formula  symmetry  functional  remark  formation energy [eV/atom]
tetragonal HfZr4C4N  I4/mmm  DFT-LDA  doubtful: it includes the strain energy of another functional's geometry  -1.29